Computed values

Q: What does MACE-MPA-0+D3(BJ) (machine-learned potential) give for copper zinc tin sulphide [I-4, tetragonal] (under uniaxial strain of -1.2% in the [110] direction)?
A: The energy relative to the unstrained cell is 0.625 meV/atom and the uniaxial stress, positive in tension is -0.854 GPa.

Task: estimate the r2SCAN+rVV10+SOC result for CuAuInAlTe4 [I-4, tetragonal] (+1.6% (110) biaxial strain, out-of-plane dimension fixed).
Answer: energy relative to the unstrained cell 5.801 meV/atom and mean in-plane stress, positive in tension 1.892 GPa

Q: What does PET-MAD-S 1.6 (machine-learned potential) give for Sc2S2Se [Immm] (+3% shear strain between [001] and [100])?
A: The energy relative to the unstrained cell is 2.797 meV/atom and the shear stress is 1.317 GPa.

Task: estimate the PET-OMat-S (machine-learned potential) result for ZrTi6C2N5 [Cm, monoclinic] (under uniaxial strain of -3% in the [010] direction, other dimensions fixed).
Answer: energy relative to the unstrained cell 16.76 meV/atom and uniaxial stress, positive in tension -18.66 GPa

Q: What does DFT-PBEsol give for Ru3OsTe4Se4 [C2/m, monoclinic] (under uniaxial strain of +1.5% in the [100] direction)?
A: The energy relative to the unstrained cell is 1.813 meV/atom and the uniaxial stress, positive in tension is 1.934 GPa.

Task: estimate the DFT-PBEsol result for ScBiS3 [R3c, rhombohedral] (+2% equibiaxial strain in (0001)).
Answer: energy relative to the unstrained cell 5.801 meV/atom and mean in-plane stress, positive in tension 2.021 GPa

Q: What does PET-MAD-S 1.6 (machine-learned potential) give for Pt3Al [Pm-3m] (+1% biaxial strain in the (111) plane)?
A: The energy relative to the unstrained cell is 3.506 meV/atom and the mean in-plane stress, positive in tension is 3.675 GPa.

Task: estimate the SevenNet-l3i5 (machine-learned potential) result for Si2CN4 [Aea2, orthorhombic] (under uniaxial strain of -0.5% in the [010] direction).
Answer: energy relative to the unstrained cell 0.377 meV/atom and uniaxial stress, positive in tension -1.794 GPa

Task: estimate the PET-OMat-S (machine-learned potential) result for Cu2SiSe3 [Cc] (+4.5% biaxial strain in the (100) plane).
Answer: energy relative to the unstrained cell 32.95 meV/atom and mean in-plane stress, positive in tension 5.077 GPa

Q: What does PET-MAD-S 1.6+D3(BJ) (machine-learned potential) give for ordered Cs0.5K0.5AuCl4 [C2, monoclinic] (sheared by +1.5% between the [010] and [001] axes)?
A: The energy relative to the unstrained cell is 0.244 meV/atom and the shear stress is 0.175 GPa.

Task: estimate the PET-OMAD-S (machine-learned potential) result for ordered Hf1.5Ti0.5CS [P-3m1, trigonal] (+1.2% equibiaxial strain in (0001)).
Answer: energy relative to the unstrained cell 4.189 meV/atom and mean in-plane stress, positive in tension 3.958 GPa

Task: estimate the PET-OMat-S (machine-learned potential) result for ordered W0.25Mo0.75 [P2/m, monoclinic] (under uniaxial strain of +1.5% in the [001] direction).
Answer: energy relative to the unstrained cell 3.489 meV/atom and uniaxial stress, positive in tension 4.623 GPa

Q: What does PET-OMAD-S (machine-learned potential) give for fcc iridium [Fm-3m, cubic] (-1.5% equibiaxial strain in (110))?
A: The energy relative to the unstrained cell is 17.48 meV/atom and the mean in-plane stress, positive in tension is -13.47 GPa.

Task: estimate the MACE-MPA-0 (machine-learned potential) result for Cr2Mn3Al [P4/mmm] (+1.5% biaxial strain in the (100) plane).
Answer: energy relative to the unstrained cell 5.228 meV/atom and mean in-plane stress, positive in tension 4.629 GPa

Task: estimate the r2SCAN+D3(BJ) result for C6H9N3S2 [P21, monoclinic] (-2.4% equibiaxial strain in (001)).
Answer: energy relative to the unstrained cell 0.765 meV/atom and mean in-plane stress, positive in tension -0.461 GPa

Task: estimate the DFT-PBEsol result for SnS2 [Fd-3m] (+1.2% shear strain between [001] and [110]).
Answer: energy relative to the unstrained cell 0.359 meV/atom and shear stress 0.417 GPa